DFT results

We ran PBEsol ΔSCF on r2SCAN+rVV10 geometries on a surface Co atom (bonded to 9 Co, and to C of the adsorbate; level with the adsorbate-free surface's top heavy atom; one of 3 alike) beside the adsorbed product of the step AlMe3 → AlMe2* + Me* on pristine cobalt (0001) substrate (adsorbate coverage of 1.19 per nm²) (remark: its lab check passed, but had no case like this; its calibration, in a metal, may not carry over; the product may have lower forms; about the mean of a spin-split line) and found that its Co 2p3/2 core-level binding energy relative to EF (calibrated against one experimental peak) is 778.19 eV.

When a surface Co atom (bonded to H and 7 Si, and to C of the adsorbate; 0.4 Å below the adsorbate-free surface's top heavy atom) beside reacted InMe3 (split into CH3In (on Co and Si), CH3 (on Co and Si) and CH3 (on Si)) on clean CoSi2(111) with the surface stacking sequence Si/Co/Si (adsorbate coverage of 0.91 per nm²) is calculated with PBEsol ΔSCF on r2SCAN+rVV10 geometries (remark: its lab check passed, but had no case like this; its calibration, in a metal, may not carry over; other products may be lower), the Co 2p3/2 core-level binding energy relative to EF (calibrated against one experimental peak) is 778.45 eV.